Calculated properties

HSE06@PBE predicts that ordered W0.5Mo0.5S1.5Se0.5 (P3m1) has a theoretical energy band gap of 1.2 eV.
hybrid DFT (HSE06) gives HgMgSe2 (P3m1) a theoretical energy band gap of 1.2 eV.
GW (G0W0@PBE) predicts that TiSiO4 (Cmmm) (-2.25% uniaxial strain along [100]) has a theoretical energy band gap of 2.7 eV.
DFT (PBE) gives zinc-blende InP (under biaxial strain of -1% in the (001) plane) a theoretical energy band gap of 0.5 eV. In experiments on unstrained InP (F-43m), the band gap is 1.35 eV (300 K).